Calculated properties

When the reaction O-H* + MoO2Cl2 → O-MoO2Cl* + HCl at a full inhibitor layer of butylamine (bound by BuNH2 + OH* → C4H10N* + H2O; 3.6 per nm²) on amorphous Al2O3 with 7.2 OH/nm² (1.11 nm² cell) is calculated with optB88-vdW//r²SCAN+rVV10 (remark: not checked against measurements; one patch of a glass that a learned potential made; the separated products may be too high; the slab has a lower form), the reaction energy from the separated reactants to the separated products is -0.30 eV.

We ran RPBE//rev-vdW-DF2 on the loss of one H atom from adsorbed CH3CH2I to the Rh(111) surface, leaving CH3CHI* and H* (remark: not checked against measurements) and found that its ΔEr (each adsorbed species calculated separately) is 1.75 eV.

When the reaction MoCl5 → MoCl4* + Cl* at a full inhibitor layer of butanethiol (bound by BuSH → C4H9* + S* + ½ H2; 2.7 per nm²) on bare W(110) slab (1.48 nm² cell) is calculated with rev-vdW-DF2//r²SCAN+rVV10 (remark: not checked against measurements; the inhibitors move aside, over an unknown barrier), the final-state energy with products adsorbed, relative to reactants at infinite separation is -4.35 eV.

When the reaction O-H* + Si(nPr)(OMe)3 → O-Si(nPr)(OMe)2* + MeOH (Si(nPr)(OMe)3 = trimethoxy(propyl)silane) on amorphous SiO2 with 4.1 OH/nm² (1.45 nm² cell) is calculated with r²SCAN+rVV10 (remark: not checked against measurements; one patch of a glass that a learned potential made; the slab has a lower form), the final-state energy with products adsorbed, relative to reactants at infinite separation is -1.30 eV, the reaction energy from the separated reactants to the separated products is -0.90 eV and the energy required to desorb the gaseous product is 0.40 eV.

We ran optB88-vdW//rev-vdW-DF2 on *SiF3N(CH3)2 → *SiF2N(CH3)2 + *F on the Co/Si-terminated CoSi(100) facet (remark: not checked against measurements) and found that its ΔEr (each adsorbed species calculated separately) is -0.68 eV.

When the reaction Si-H + HF → Si-F + H2 of one molecule with one Si-H bond in hydrogenated amorphous silicon, with 10% H (modelled as H12Si108) (at one 1.5 Å bond picked as typical, with the attacked Si bonded to H at 1.50, Si at 2.30, Si at 2.30 and Si at 2.36 Å, and the leaving H to 1 Si) is calculated with rev-vdW-DF2 on r²SCAN+rVV10 geometries (remark: the same calculation in r2SCAN+rVV10 missed its lab check on reaction energies; a learned potential made the glass; some cells of the glass have a lower form), the E(reacted glass) + E(gas-phase by-product) − E(pristine glass) − E(gas-phase reactant) is -0.95 eV.

We ran r²SCAN+rVV10//rev-vdW-DF2 on the reaction SiCl3OH* → SiCl3* + OH* on Si-terminated tetragonal WSi2(112) (remark: not checked against measurements) and found that its ΔEr (each adsorbed species calculated separately) is -1.19 eV.

We ran rev-vdW-DF2 on the loss of one H atom from adsorbed CH2C(CH)OH to the Ru(10-15) surface, leaving CH2C(CH)O* and H* (remark: not checked against measurements) and found that its ΔEr (each adsorbed species calculated separately) is -0.83 eV.

When surface decomposition of CHNH2* to CNH2* + H* on the Si termination of tetragonal-phase MoSi2(112) is calculated with optB88-vdW//rev-vdW-DF2 (remark: not checked against measurements; the surface itself rearranges), the ΔEr (each adsorbed species calculated separately) is -0.19 eV.

When the reaction Al(C2H5)2(Cp)* → Al(C2H5)(Cp)* + C2H5* on Al/Ni-terminated NiAl(110) is calculated with r²SCAN+rVV10//rev-vdW-DF2 (remark: this method puts whole depositions too far uphill), the ΔEr (each adsorbed species calculated separately) is 0.40 eV.

When the reaction SiBrI* → SiI* + Br* on Si-terminated TiSi(210) (axes b < c < a) is calculated with rev-vdW-DF2 (remark: not checked against measurements), the ΔEr (each adsorbed species calculated separately) is 0.09 eV.

We ran HSE06-D3(BJ)//r²SCAN+rVV10 on the reaction GeH3* + H* → GeH2* + H2(g) (elimination from an adsorbed fragment; the group's H leaves with the other site's H) at two bonded surface atoms (Si-GeH3 and Si-H) on otherwise hydrogen-covered silicon (110) surface (1.25 nm² cell) (remark: not checked against measurements; the path's product lies well above the lowest) and found that its reaction energy to the separated products is 2.41 eV, its ΔE(ads. products), pre-desorption reaction energy is 2.29 eV and its energy of desorption of the gaseous product is 0.11 eV.

We ran rev-vdW-DF2 on Ta(CH3)3Cl2(ad) + Al(CH3CH(CH2)CH3)2(ad) → Ta(CH3)3Cl(ad) + Al(CH3CH(CH2)CH3)2Cl(ad) on Al3Ta(110) (Al-terminated) (remark: this method puts whole depositions too far uphill; an adsorbed state has a lower form, perhaps behind a barrier; a pose with a barely broken bond is lower) and found that its ΔEr (each adsorbed species calculated separately) is -2.19 eV.

When the reaction SiBr3N(CH3)2* → N(CH3)2* + SiBr3* on Si-terminated C54-TiSi2(111) is calculated with RPBE//rev-vdW-DF2 (remark: not checked against measurements), the ΔEr (each adsorbed species calculated separately) is -0.32 eV.

We ran r²SCAN+rVV10 on the reaction [C4H9S]* + MoO2Cl2 → Cl* + [C4H9S]MoO2Cl at a full inhibitor layer of butanethiol (bound by BuSH + OH* → C4H9S* + H2O; 4.1 per nm²), less one molecule per cell, on amorphous MoO3 with 4.1 × 10¹⁴ OH/cm² (model of Mo native oxide) (1.46 nm² cell) (remark: not checked against measurements; its electronic state is in doubt; one patch of a glass that a learned potential made) and found that its reaction energy from the separated reactants to the separated products is 0.02 eV.

When the reaction Cu(Cp)* → Cu* + (Cp)* on Al-terminated θ-CuAl2(001) is calculated with rev-vdW-DF2 (remark: this method puts whole depositions too far uphill; the surface itself rearranges), the ΔEr (each adsorbed species calculated separately) is 0.07 eV.